DFT results

Within PBEsol, trigonal Al$_{2}$Ga$_{3}$InSb$_{6}$ (space group P31m, trigonal) ((0001)-plane biaxial strain: +1.2%) is found to have a theoretical E$_{g}$ of 0.00 eV.
Sn7Si (space group Cm) (+1.5% biaxial strain in the (001) plane) was studied in PBEsol, where its theoretical E$_{g}$ equals 0.00 eV.
Within HSE06@PBE, rhombohedral AlIn$_{3}$O$_{6}$ (space group R3, rhombohedral) (uniaxial [0001] strain of -2.4%) is found to have a theoretical E$_{g}$ of 3.14 eV.
Within MS2, tetragonal Co$_{6}$FeMn (space group P4/mmm, tetragonal) is found to have a theoretical E$_{g}$ of 0.00 eV.
orthorhombic Ag$_{3}$Co$_{2}$CuSn$_{2}$ (space group Amm2, orthorhombic) was studied in LDA, where its theoretical E$_{g}$ equals 0.00 eV.
Within LDA, CdZn4Te5 (space group I-4m2) is found to have a theoretical E$_{g}$ of 1.08 eV.
rhombohedral BaPbS$_{2}$ (space group R$\bar{3}$m, rhombohedral) was studied in GW (G₀W₀@PBE), where its theoretical E$_{g}$ equals 2.48 eV.
Within HSE06, orthorhombic O$_{8}$SiSn$_{3}$ (space group Cmmm, orthorhombic) (at p = 15 GPa) is found to have a theoretical E$_{g}$ of 3.61 eV.
Hf2Zr3TaN6 (space group P3m1) (-4.5% biaxial strain in the (0001) plane) was studied in WC, where its theoretical E$_{g}$ equals 0.00 eV.
orthorhombic BaF$_{4}$Fe (space group Cmc2$_{1}$, orthorhombic) ((001)-layered antiferromagnetic order) was studied in PBE, where its theoretical E$_{g}$ equals 0.30 eV.
Within HSE06@PBE, rhombohedral IInLiP (space group R3m, rhombohedral) (same cell size and shape as LiInPBr) is found to have a theoretical E$_{g}$ of 0.99 eV.
trigonal GeSi$_{3}$ (space group P3m1, trigonal) was studied in HSE06, where its theoretical E$_{g}$ equals 1.02 eV.
Within PBE, rhombohedral B$_{3}$N$_{5}$Sb$_{2}$ (space group R3m, rhombohedral) (at p = 10 GPa) is found to have a theoretical E$_{g}$ of 0.00 eV.
Within HSE06@PBE, Li2BiNbO6 (space group R3) is found to have a theoretical E$_{g}$ of 2.69 eV.
Within WC, monoclinic AsGa$_{5}$P$_{4}$ (space group Cm, monoclinic) is found to have a theoretical E$_{g}$ of 1.38 eV. In the lab, GaP0.8As0.2 (alloy, F-43m) shows a band gap of 2.06 eV (polycrystal, indirect, photovoltaic and luminescence).
Ga7AlP8 (space group P3m1) was studied in HSE06@PBE, where its theoretical E$_{g}$ equals 2.13 eV.
Within PBE0@PBE, CaPbTe2 (space group P4/mmm) (+2.4% biaxial strain in the (001) plane, other dimensions held) is found to have a theoretical E$_{g}$ of 2.08 eV.
orthorhombic Br$_{4}$Na$_{2}$Zn (space group Pnma, orthorhombic) ((001)-plane biaxial strain: -1.5%) was studied in HSE06@PBE, where its theoretical E$_{g}$ equals 5.00 eV.
tetragonal hafnium titanate (space group I$\bar{4}$m2, tetragonal) was studied in HSE06, where its theoretical E$_{g}$ equals 3.77 eV. In experiments on HfTiO4 (orthorhombic, Pbcn), the optical gap is 3.42 eV (film, annealed, indirect allowed transition, XPS Hf:Ti 0.38:0.62, optical absorption).
hexagonal AgCuN (space group P6$_{3}$/mmc, hexagonal) (P63/mmc starting geometry) was studied in PBE+D2, where its theoretical E$_{g}$ equals 0.00 eV.
Within HSE06, orthorhombic O$_{4}$SiSn (space group Cmmm, orthorhombic) (same cell size and shape as GeSiO$_{4}$) is found to have a theoretical E$_{g}$ of 5.98 eV.
SnGe2Te3 (space group P4/mmm) (at 8 GPa) was studied in PBE, where its theoretical E$_{g}$ equals 0.00 eV.
cubic cesium thallium trichloride (space group Fm$\bar{3}$m, cubic) (uniaxial [111] strain of +1%) was studied in HSE06@PBE, where its theoretical E$_{g}$ equals 1.65 eV. In experiments on unstrained CsTlCl3 (perovskite), the optical gap is 2.5 eV (approximate value).
rhombohedral AlInMg$_{3}$O$_{6}$ (space group R3m, rhombohedral) was studied in PBEsol, where its theoretical E$_{g}$ equals 1.67 eV.
Within PBE, rhombohedral CNbSiW (space group R3m, rhombohedral) ((0001) in-plane biaxial strain of +3.6%, no out-of-plane cell relaxation) is found to have a theoretical E$_{g}$ of 0.00 eV.
trigonal SSeTi (space group P$\bar{3}$m1, trigonal) (uniaxial [11$\bar{2}$0] strain of +1.6%) was studied in PBE+D3(BJ), where its theoretical E$_{g}$ equals 0.00 eV.
Within PBE, rhombohedral CdMgS$_{2}$ (space group R$\bar{3}$m, rhombohedral) ((0001)-plane biaxial strain: +0.75%) is found to have a theoretical E$_{g}$ of 1.35 eV.
Within B3LYP, tetragonal GeMgO$_{6}$Y$_{2}$ (space group P4/mmm, tetragonal) (same cell size and shape as MgLa$_{2}$GeO$_{6}$) is found to have a theoretical E$_{g}$ of 4.48 eV.
Within LDA, TiSi7C8 (space group P3m1) is found to have a theoretical E$_{g}$ of 0.78 eV.
Within HSEsol, rhombohedral AsClMg$_{2}$ (space group R3m, rhombohedral) (uniaxial [0001] strain of +1.5%) is found to have a theoretical E$_{g}$ of 0.54 eV.
HfZrO4 (space group P-4m2) (+0.8% biaxial strain in the (001) plane) was studied in HSE06+D3(BJ), where its theoretical E$_{g}$ equals 5.86 eV.
Within PBE+D2, trigonal Ge$_{2}$SbScTe$_{5}$ (space group P3m1, trigonal) (uniaxial [11$\bar{2}$0] strain of +1%) is found to have a theoretical E$_{g}$ of 0.36 eV.